Crystal & Space group & Method & Result \\
\hline
PdIn4 & P4/mcc & r²SCAN+rVV10 & ΔE$_f$ -0.23 eV atom⁻¹ \\
Sc$_2$B & R$\bar{3}$m, rhombohedral & r²SCAN, from the optical spectrum & plasma frequency of the Drude term 2.98 eV \\